{"formula": "Rb3Na2GaF9", "sg": "#164", "xc": "HSE", "theoretical band gap [eV]": 0.26}